With HSE06 hybrid DFT, we obtain for Mn2InCr3Se8 (R-3m) a volume of 23 Å³ per atom.

Calculations on SrYScTe4 (Pnma) with r2SCAN meta-GGA yield a volume of 33 Å³ per atom.